Calculated properties

1. GeBi2Sb2Te7 (P3m1, No. 156), biaxial ε∥ = +3%, (0001) plane: DFT-r2SCAN (remark: doubtful: the gap is so narrow that the bands may be inverted) electron effective mass m* 0.15 mₑ
2. ZnSn3O4 (P4mm, No. 99): DFT (LDA) electron effective mass m* 0.54 mₑ
3. GaAlInN3 (P3m1, No. 156): PBE+SOC electron effective mass m* 0.28 mₑ
4. In2PO5 (P-1, No. 2), biaxial ε∥ = -1%, (001) plane: DFT-PBE electron effective mass m* 0.61 mₑ
5. HfTi3O8 (P2/m, No. 10), (001)-plane biaxial strain: -1.5%, cell clamped out of plane: GFN1-xTB (tight binding) electron effective mass m* 1.34 mₑ
6. KCu2VSe4 (Ama2, No. 40), (100)-plane biaxial strain: -3%, cell clamped out of plane: DFT-PBE electron effective mass m* 2.53 mₑ
7. Ga4AlPSb4 (Cm): DFT (LDA) electron effective mass m* 0.04 mₑ
8. La2ScGaO6 (P4/mmm): DFT-PBE electron effective mass m* 0.67 mₑ
9. Tl2ClBr (Fd-3m, No. 227): DFT-PBEsol electron effective mass m* 0.30 mₑ
10. GeSnSeTe (R3m): DFT-PBE (remark: doubtful) electron effective mass m* 0.33 mₑ
11. Au3TaS2Te2 (Cmm2), -2.4% biaxial strain in the (010) plane, other dimensions held: DFT-r2SCAN electron effective mass m* 0.28 mₑ
12. TiSiO4 (P-3m1, No. 164): DFT-PBE electron effective mass m* 1.27 mₑ
13. MoSSe, free-standing 2D crystal, both in-plane lattice constants changed by +3%: WC electron effective mass m* 0.43 mₑ
14. SnPtS4 (C2/m, No. 12), biaxial ε∥ = -1.5%, (001) plane: DFT (LDA) electron effective mass m* 0.37 mₑ
15. AgAlO2 (P63/mmc, No. 194), biaxial ε∥ = +1.5%, (0001) plane: PBE+D3(BJ) electron effective mass m* 0.46 mₑ
16. ZnBi2Te4, free-standing 2D crystal, both in-plane lattice constants changed by +1.2%: DFT (LDA) electron effective mass m* 0.22 mₑ